DFT results

glassy InGaZnO4, Ga atom (neighbours O at 1.86, 1.89, 1.92, 1.93 and 2.00 Å; nearest metal In at 2.94 Å), defect-free, quenched sample 7 by HSE06 ΔSCF on r2SCAN geometries (remark: not checked against measurements; a learned potential made the glass) -> Ga 2p core-level binding energy shift relative to the Ga average in the defect-free film -0.28 eV
methylated amorphous SiO2 (a model of SiOCH), with 2.8 Si-CH3 and 1.4 OH per nm², reaction Ru(tmm)(CO)3 → Ru(tmm)(CO)2* + CO (Ru(tmm)(CO)3 = tricarbonyl(trimethylenemethane)ruthenium) at a full inhibitor layer of acetic acid (bound by AcOH + OH* → C2H3O2* + H2O; 0.7 per nm²), 1.45 nm² cell, gas at 10 Pa by transition-state theory on r2SCAN+rVV10 (remark: not checked against measurements; one patch of a glass that a learned potential made; the slab may have a lower form; with estimated vibrations) -> Arrhenius activation energy of the gaseous product's desorption step, 250 °C 0.11 eV, log10 of the frequency factor for desorption of the gaseous product in s⁻¹ at 250 °C 14.0, log10 k in s⁻¹ for the product desorption step at 250 °C 12.9